{"formula": "isolated neutral Cr–Sb atom pair", "case": "lowest-lying state found, central collision (b = 0), energy in the centre-of-mass frame", "xc": "scalar-relativistic MP2", "remark": "not checked against measurements", "distance of closest approach (at 1 eV) [Å]": 2.018, "distance of closest approach (at 3 eV) [Å]": 1.890, "distance of closest approach (at 10 eV) [Å]": 1.670, "distance of closest approach (at 30 eV) [Å]": 1.415, "distance of closest approach (at 100 eV) [Å]": 1.124}
{"formula": "isolated neutral P–Cl atom pair", "case": "lowest-lying state found, central collision (b = 0), energy in the centre-of-mass frame", "xc": "scalar-relativistic ωB97M-V", "remark": "not checked against measurements", "distance of closest approach (at 1 eV) [Å]": 1.554, "distance of closest approach (at 3 eV) [Å]": 1.494, "distance of closest approach (at 10 eV) [Å]": 1.363, "distance of closest approach (at 30 eV) [Å]": 1.182, "distance of closest approach (at 100 eV) [Å]": 0.925, "distance of closest approach (at 300 eV) [Å]": 0.651}
{"formula": "isolated neutral B–Hg atom pair", "case": "lowest-lying state found, central collision (b = 0), energy in the centre-of-mass frame", "xc": "scalar-relativistic Hartree-Fock", "remark": "not checked against measurements", "distance of closest approach (at 1000 eV) [Å]": 0.4313, "distance of closest approach (at 3000 eV) [Å]": 0.2817}
{"formula": "isolated neutral C–Zn atom pair", "case": "lowest-lying state found, central collision (b = 0), energy in the centre-of-mass frame", "xc": "scalar-relativistic MP2", "remark": "not checked against measurements", "distance of closest approach (at 1 eV) [Å]": 1.538, "distance of closest approach (at 3 eV) [Å]": 1.416, "distance of closest approach (at 10 eV) [Å]": 1.203, "distance of closest approach (at 30 eV) [Å]": 0.980, "distance of closest approach (at 100 eV) [Å]": 0.726, "distance of closest approach (at 300 eV) [Å]": 0.535}
{"formula": "isolated neutral P–Lu atom pair", "case": "lowest-lying state found, central collision (b = 0), energy in the centre-of-mass frame", "xc": "scalar-relativistic r2SCAN", "remark": "not checked against measurements", "distance of closest approach (at 1000 eV) [Å]": 0.565, "distance of closest approach (at 3000 eV) [Å]": 0.3965}
{"formula": "isolated neutral Zn–La atom pair", "case": "lowest-lying state found, central collision (b = 0), energy in the centre-of-mass frame", "xc": "scalar-relativistic PBE0", "remark": "not checked against measurements", "distance of closest approach (at 1 eV) [Å]": 2.251, "distance of closest approach (at 3 eV) [Å]": 2.037, "distance of closest approach (at 10 eV) [Å]": 1.727, "distance of closest approach (at 30 eV) [Å]": 1.430, "distance of closest approach (at 100 eV) [Å]": 1.124, "distance of closest approach (at 300 eV) [Å]": 0.883}
{"formula": "isolated neutral Tc–Hg atom pair", "case": "lowest-lying state found, central collision (b = 0), energy in the centre-of-mass frame", "xc": "scalar-relativistic Hartree-Fock", "remark": "not checked against measurements", "distance of closest approach (at 3000 eV) [Å]": 0.542}
{"formula": "an isolated pair of neutral As and Mo atoms", "case": "lowest electronic state found, head-on collision, by centre-of-mass energy", "xc": "scalar-relativistic Hartree-Fock", "remark": "not checked against measurements", "distance of closest approach (at 1000 eV) [Å]": 0.622, "distance of closest approach (at 3000 eV) [Å]": 0.447}
{"formula": "isolated neutral Y–Hf atom pair", "case": "lowest-lying state found, central collision (b = 0), energy in the centre-of-mass frame", "xc": "scalar-relativistic MP2", "remark": "not checked against measurements", "distance of closest approach (at 300 eV) [Å]": 0.932, "distance of closest approach (at 1000 eV) [Å]": 0.692, "distance of closest approach (at 3000 eV) [Å]": 0.512}
{"formula": "isolated neutral K–Au atom pair", "case": "lowest-lying state found, central collision (b = 0), energy in the centre-of-mass frame", "xc": "scalar-relativistic CCSD(T)", "remark": "not checked against measurements", "distance of closest approach (at 1000 eV) [Å]": 0.627, "distance of closest approach (at 3000 eV) [Å]": 0.4418}
{"formula": "isolated neutral Ag–Te atom pair", "case": "lowest-lying state found, central collision (b = 0), energy in the centre-of-mass frame", "xc": "scalar-relativistic PBE0", "remark": "not checked against measurements", "distance of closest approach (at 1 eV) [Å]": 2.005, "distance of closest approach (at 3 eV) [Å]": 1.905, "distance of closest approach (at 10 eV) [Å]": 1.718, "distance of closest approach (at 30 eV) [Å]": 1.494, "distance of closest approach (at 100 eV) [Å]": 1.227, "distance of closest approach (at 300 eV) [Å]": 0.983}
{"formula": "isolated neutral Cr–Ir atom pair", "case": "lowest-lying state found, central collision (b = 0), energy in the centre-of-mass frame", "xc": "scalar-relativistic PBE0", "remark": "not checked against measurements", "distance of closest approach (at 300 eV) [Å]": 0.850, "distance of closest approach (at 1000 eV) [Å]": 0.640, "distance of closest approach (at 3000 eV) [Å]": 0.4608}
{"formula": "isolated neutral Xe–W atom pair", "case": "lowest-lying state found, central collision (b = 0), energy in the centre-of-mass frame", "xc": "scalar-relativistic LDA", "remark": "not checked against measurements; lacks spin-orbit coupling, which matters here", "distance of closest approach (at 1 eV) [Å]": 2.346, "distance of closest approach (at 3 eV) [Å]": 2.107, "distance of closest approach (at 10 eV) [Å]": 1.843, "distance of closest approach (at 30 eV) [Å]": 1.582, "distance of closest approach (at 100 eV) [Å]": 1.280}
{"formula": "isolated neutral Se–Nb atom pair", "case": "lowest-lying state found, central collision (b = 0), energy in the centre-of-mass frame", "xc": "scalar-relativistic CCSD(T)", "remark": "not checked against measurements", "distance of closest approach (at 1 eV) [Å]": 1.766, "distance of closest approach (at 3 eV) [Å]": 1.711, "distance of closest approach (at 10 eV) [Å]": 1.584, "distance of closest approach (at 30 eV) [Å]": 1.393, "distance of closest approach (at 300 eV) [Å]": 0.867, "distance of closest approach (at 1000 eV) [Å]": 0.624}
{"formula": "isolated neutral Cr–I atom pair", "case": "lowest-lying state found, central collision (b = 0), energy in the centre-of-mass frame", "xc": "scalar-relativistic LDA", "remark": "not checked against measurements", "distance of closest approach (at 1000 eV) [Å]": 0.615, "distance of closest approach (at 3000 eV) [Å]": 0.4371}
{"formula": "isolated neutral O–S atom pair", "case": "lowest-lying state found, central collision (b = 0), energy in the centre-of-mass frame", "xc": "scalar-relativistic PBE0", "remark": "not checked against measurements", "distance of closest approach (at 1 eV) [Å]": 1.143, "distance of closest approach (at 3 eV) [Å]": 1.112, "distance of closest approach (at 10 eV) [Å]": 1.033, "distance of closest approach (at 30 eV) [Å]": 0.911, "distance of closest approach (at 100 eV) [Å]": 0.735, "distance of closest approach (at 300 eV) [Å]": 0.528}
{"formula": "isolated neutral Ba–Pt atom pair", "case": "lowest-lying state found, central collision (b = 0), energy in the centre-of-mass frame", "xc": "scalar-relativistic PBE0", "remark": "not checked against measurements; lacks spin-orbit coupling, which matters here", "distance of closest approach (at 1 eV) [Å]": 1.872, "distance of closest approach (at 3 eV) [Å]": 1.816, "distance of closest approach (at 10 eV) [Å]": 1.685, "distance of closest approach (at 30 eV) [Å]": 1.503, "distance of closest approach (at 100 eV) [Å]": 1.258}
{"formula": "isolated neutral B–Rh atom pair", "case": "lowest-lying state found, central collision (b = 0), energy in the centre-of-mass frame", "xc": "scalar-relativistic ωB97M-V", "remark": "not checked against measurements", "distance of closest approach (at 1000 eV) [Å]": 0.3824, "distance of closest approach (at 3000 eV) [Å]": 0.2428}
{"formula": "an isolated pair of neutral H and Ni atoms", "case": "lowest electronic state found, head-on collision, by centre-of-mass energy", "xc": "scalar-relativistic ωB97M-V", "remark": "not checked against measurements", "distance of closest approach (at 1000 eV) [Å]": 0.1566, "distance of closest approach (at 3000 eV) [Å]": 0.0781}
{"formula": "isolated neutral Ti–Ta atom pair", "case": "lowest-lying state found, central collision (b = 0), energy in the centre-of-mass frame", "xc": "scalar-relativistic PBE0", "remark": "not checked against measurements; lacks spin-orbit coupling, which matters here", "distance of closest approach (at 1 eV) [Å]": 1.654, "distance of closest approach (at 3 eV) [Å]": 1.588, "distance of closest approach (at 10 eV) [Å]": 1.457, "distance of closest approach (at 30 eV) [Å]": 1.280, "distance of closest approach (at 100 eV) [Å]": 1.049}
{"formula": "isolated neutral Co–Cs atom pair", "case": "lowest-lying state found, central collision (b = 0), energy in the centre-of-mass frame", "xc": "scalar-relativistic r2SCAN", "remark": "not checked against measurements; r2SCAN's free Co atom has a configuration that isn't the lowest in CCSD(T)", "distance of closest approach (at 1 eV) [Å]": 1.949, "distance of closest approach (at 3 eV) [Å]": 1.804, "distance of closest approach (at 10 eV) [Å]": 1.573, "distance of closest approach (at 30 eV) [Å]": 1.344, "distance of closest approach (at 100 eV) [Å]": 1.085}
{"formula": "an isolated pair of neutral Kr and Sb atoms", "case": "lowest electronic state found, head-on collision, by centre-of-mass energy", "xc": "scalar-relativistic PBE0", "remark": "not checked against measurements", "distance of closest approach (at 1000 eV) [Å]": 0.685, "distance of closest approach (at 3000 eV) [Å]": 0.4807}
{"formula": "isolated neutral Co–As atom pair", "case": "lowest-lying state found, central collision (b = 0), energy in the centre-of-mass frame", "xc": "scalar-relativistic CCSD(T)", "remark": "not checked against measurements", "distance of closest approach (at 1 eV) [Å]": 1.720, "distance of closest approach (at 3 eV) [Å]": 1.614, "distance of closest approach (at 10 eV) [Å]": 1.438, "distance of closest approach (at 30 eV) [Å]": 1.236}
{"formula": "isolated neutral Be–Na atom pair", "case": "lowest-lying state found, central collision (b = 0), energy in the centre-of-mass frame", "xc": "scalar-relativistic LDA", "remark": "not checked against measurements", "distance of closest approach (at 1 eV) [Å]": 1.919, "distance of closest approach (at 3 eV) [Å]": 1.595, "distance of closest approach (at 10 eV) [Å]": 1.126, "distance of closest approach (at 30 eV) [Å]": 0.822, "distance of closest approach (at 100 eV) [Å]": 0.581, "distance of closest approach (at 300 eV) [Å]": 0.3864}
{"formula": "isolated neutral Cr–Au atom pair", "case": "lowest-lying state found, central collision (b = 0), energy in the centre-of-mass frame", "xc": "scalar-relativistic LDA", "remark": "not checked against measurements", "distance of closest approach (at 1 eV) [Å]": 1.810, "distance of closest approach (at 3 eV) [Å]": 1.728, "distance of closest approach (at 10 eV) [Å]": 1.564, "distance of closest approach (at 30 eV) [Å]": 1.354, "distance of closest approach (at 100 eV) [Å]": 1.091, "distance of closest approach (at 300 eV) [Å]": 0.865}
{"formula": "an isolated pair of neutral Mg and La atoms", "case": "lowest electronic state found, head-on collision, by centre-of-mass energy", "xc": "scalar-relativistic CCSD(T)", "remark": "not checked against measurements", "distance of closest approach (at 3 eV) [Å]": 2.166, "distance of closest approach (at 10 eV) [Å]": 1.766, "distance of closest approach (at 30 eV) [Å]": 1.436, "distance of closest approach (at 100 eV) [Å]": 1.062, "distance of closest approach (at 300 eV) [Å]": 0.782, "distance of closest approach (at 1000 eV) [Å]": 0.540}
{"formula": "an isolated pair of neutral Ag and Ba atoms", "case": "lowest electronic state found, head-on collision, by centre-of-mass energy", "xc": "scalar-relativistic PBE0", "remark": "not checked against measurements", "distance of closest approach (at 1000 eV) [Å]": 0.729, "distance of closest approach (at 3000 eV) [Å]": 0.527}
{"formula": "isolated neutral Ne–Hg atom pair", "case": "lowest-lying state found, central collision (b = 0), energy in the centre-of-mass frame", "xc": "scalar-relativistic CCSD(T)", "remark": "not checked against measurements", "distance of closest approach (at 1 eV) [Å]": 2.199, "distance of closest approach (at 3 eV) [Å]": 1.885, "distance of closest approach (at 10 eV) [Å]": 1.563, "distance of closest approach (at 30 eV) [Å]": 1.293, "distance of closest approach (at 100 eV) [Å]": 1.007, "distance of closest approach (at 300 eV) [Å]": 0.760}
{"formula": "an isolated pair of neutral P and V atoms", "case": "lowest electronic state found, head-on collision, by centre-of-mass energy", "xc": "scalar-relativistic PBE0", "remark": "not checked against measurements", "distance of closest approach (at 1000 eV) [Å]": 0.4502, "distance of closest approach (at 3000 eV) [Å]": 0.2953}
{"formula": "an isolated pair of neutral S atoms", "case": "lowest electronic state found, head-on collision, by centre-of-mass energy", "xc": "scalar-relativistic CCSD(T)", "remark": "not checked against measurements", "distance of closest approach (at 1000 eV) [Å]": 0.4287, "distance of closest approach (at 3000 eV) [Å]": 0.2637}
{"formula": "isolated neutral Se–Tl atom pair", "case": "lowest-lying state found, central collision (b = 0), energy in the centre-of-mass frame", "xc": "scalar-relativistic CCSD(T)", "remark": "not checked against measurements", "distance of closest approach (at 300 eV) [Å]": 0.948, "distance of closest approach (at 1000 eV) [Å]": 0.703, "distance of closest approach (at 3000 eV) [Å]": 0.514}
{"formula": "isolated neutral Na–Lu atom pair", "case": "lowest-lying state found, central collision (b = 0), energy in the centre-of-mass frame", "xc": "scalar-relativistic CCSD(T)", "remark": "not checked against measurements", "distance of closest approach (at 1 eV) [Å]": 2.399, "distance of closest approach (at 3 eV) [Å]": 1.996, "distance of closest approach (at 10 eV) [Å]": 1.600, "distance of closest approach (at 30 eV) [Å]": 1.290, "distance of closest approach (at 100 eV) [Å]": 0.975, "distance of closest approach (at 300 eV) [Å]": 0.731}